First-principles data

At the r2SCAN meta-GGA level, BKO4Ti (space group P3) shows a ρ of 2.95 g/cm^3, a decomposition energy (negative if stable) of 59 meV/atom and an atomization energy per atom of 6.10 eV/atom.
At the r2SCAN meta-GGA level, Pb2GaNbO6 (space group Cm) shows a ρ of 8.68 g/cm^3, a decomposition energy (negative if stable) of 46 meV/atom and an atomization energy per atom of 5.24 eV/atom.
At the r2SCAN+rVV10 level, LuTaCN (space group P4/nmm) shows a ρ of 13.26 g/cm^3, a decomposition energy (negative if stable) of 51 meV/atom, an atomization energy per atom of 7.75 eV/atom and a DOS at E_F of 0.14 per eV per atom.
According to r2SCAN meta-GGA, MgN2Ti (space group Cm) has a ρ of 4.25 g/cm^3 and an atomization energy per atom of 5.56 eV/atom.
According to r2SCAN meta-GGA, GeIrP (space group P213) has a ρ of 9.76 g/cm^3, an atomization energy per atom of 5.06 eV/atom and a DOS at E_F of 0.462 per eV per atom.
At the r2SCAN+rVV10 level, Cl4NbOTl (space group C2) shows a ρ of 4.53 g/cm^3, a decomposition energy (negative if stable) of -9 meV/atom and an atomization energy per atom of 4.26 eV/atom.
According to vdW-DF-cx, β-SnS (space group Cmcm) has a ρ of 5.37 g/cm^3. When SnS (orthorhombic, Pnma) is measured, the density is 5.22 g/cm³ (298 K).
At the r2SCAN+rVV10 level, PbIBr (space group P21/m) shows a ρ of 6.29 g/cm^3 and an atomization energy per atom of 2.88 eV/atom.
At the r2SCAN meta-GGA level, B4MoTi (space group P6/mmm) shows a ρ of 6.03 g/cm^3, a decomposition energy (negative if stable) of 70 meV/atom, an atomization energy per atom of 6.54 eV/atom and a DOS at E_F of 0.37 per eV per atom.
At the r2SCAN+rVV10 level, GaI5Sn2 (space group I4/mcm) shows a ρ of 5.49 g/cm^3, a decomposition energy (negative if stable) of 65 meV/atom and an atomization energy per atom of 2.58 eV/atom.
At the r2SCAN meta-GGA level, B2CoLuO6 (space group R-3) shows a ρ of 6.17 g/cm^3, a decomposition energy (negative if stable) of 51 meV/atom and an atomization energy per atom of 6.44 eV/atom.
At the r2SCAN+rVV10 level, K2MnAuAs (space group P4/nmm) shows a ρ of 5.14 g/cm^3, an atomization energy per atom of 2.87 eV/atom and a DOS at E_F of 0.129 per eV per atom.
At the r2SCAN meta-GGA level, N4RaV2 (space group I4/mmm) shows a ρ of 6.16 g/cm^3 and an atomization energy per atom of 5.37 eV/atom.
At the r2SCAN meta-GGA level, CuGeMoTi5 (space group Pmm2) shows a ρ of 6.35 g/cm^3, a decomposition energy (negative if stable) of 82 meV/atom, an atomization energy per atom of 4.85 eV/atom and a DOS at E_F of 0.92 per eV per atom.
At the DFT (PBE) level, CaPt3Si2 (space group P6/mmm) shows a ρ of 10.85 g/cm^3, a decomposition energy (negative if stable) of 42 meV/atom, an atomization energy per atom of 5.45 eV/atom and a DOS at E_F of 0.59 per eV per atom.
At the DFT (PBEsol) level, PdSb2 (space group Fm-3m) shows a ρ of 8.33 g/cm^3 and a DOS at E_F of 0.30 per eV per atom. Measurements on PdSb2 (pyrite, Pa-3) find a density of 8.625 g/cm³ (298 K).
According to r2SCAN meta-GGA, Al4Li5Sn (space group P4/mmm) has a ρ of 2.64 g/cm^3, a decomposition energy (negative if stable) of 131 meV/atom, an atomization energy per atom of 2.67 eV/atom and a DOS at E_F of 0.26 per eV per atom.
At the DFT-LDA level, AlMgSb (space group I4/mmm) shows a ρ of 4.45 g/cm^3 and a DOS at E_F of 0.38 per eV per atom.
At the r2SCAN meta-GGA level, Ti3Tc2H2 (space group I4/mmm) shows a ρ of 7.05 g/cm^3, a decomposition energy (negative if stable) of 9 meV/atom and a DOS at E_F of 0.40 per eV per atom.
At the r2SCAN+rVV10 level, ClNS2Zr2 (space group P-3m1) shows a ρ of 4.06 g/cm^3, a decomposition energy (negative if stable) of 5 meV/atom and an atomization energy per atom of 6.02 eV/atom.
At the r2SCAN meta-GGA level, Ca3CrN4 (space group P-421c) shows a ρ of 3.47 g/cm^3, a decomposition energy (negative if stable) of 164 meV/atom and an atomization energy per atom of 4.62 eV/atom.
According to r2SCAN+rVV10, Ba2NiO5Ti (space group P4/mmm) (spin polarization neglected) has a ρ of 6.37 g/cm^3 and an atomization energy per atom of 6.00 eV/atom.
According to DFT (PBEsol), Al2B6Nb (space group P6/mmm) has a ρ of 4.50 g/cm^3 and a DOS at E_F of 0.14 per eV per atom.
According to r2SCAN meta-GGA, LiMnTe2 (space group P3m1) has a ρ of 4.32 g/cm^3, a decomposition energy (negative if stable) of 175 meV/atom, an atomization energy per atom of 2.91 eV/atom and a DOS at E_F of 0.46 per eV per atom.
At the r2SCAN meta-GGA level, MgH2 (space group Pa-3) shows a ρ of 1.59 g/cm^3, a decomposition energy (negative if stable) of 37 meV/atom and an atomization energy per atom of 2.36 eV/atom. Experiment gives MgH2 (P42/mnm) a density of 1.45 g/cm³ and a cohesive energy of 658.3 kJ/mol (298 K).
At the r2SCAN meta-GGA level, MgO2Ti2 (space group R-3m) shows a ρ of 4.59 g/cm^3, a decomposition energy (negative if stable) of 49 meV/atom, an atomization energy per atom of 5.68 eV/atom and a DOS at E_F of 0.30 per eV per atom.
According to r2SCAN meta-GGA, LaRh6Be3Si (space group P-6m2) has a ρ of 8.96 g/cm^3, a decomposition energy (negative if stable) of 200 meV/atom, an atomization energy per atom of 5.38 eV/atom and a DOS at E_F of 0.50 per eV per atom.
At the r2SCAN+rVV10 level, La3Th (space group P21/m) shows a ρ of 7.76 g/cm^3, a decomposition energy (negative if stable) of 78 meV/atom, an atomization energy per atom of 4.68 eV/atom and a DOS at E_F of 1.34 per eV per atom.
At the r2SCAN meta-GGA level, GeSi4Te2 (space group R-3m) shows a ρ of 4.27 g/cm^3, an atomization energy per atom of 3.77 eV/atom and a DOS at E_F of 0.05 per eV per atom.
At the r2SCAN meta-GGA level, SiYZr (space group P4/nmm) shows a ρ of 5.04 g/cm^3, an atomization energy per atom of 5.54 eV/atom and a DOS at E_F of 0.711 per eV per atom.
At the r2SCAN meta-GGA level, PdScZn (space group Cmcm) shows a ρ of 7.03 g/cm^3, a decomposition energy (negative if stable) of -42 meV/atom, an atomization energy per atom of 3.94 eV/atom and a DOS at E_F of 0.53 per eV per atom.
At the r2SCAN+U level, spinel mercury chromite shows a ρ of 7.44 g/cm^3 and a decomposition energy (negative if stable) of 9 meV/atom. Experiment gives it a density of 7540 kg/m³ (cubic F).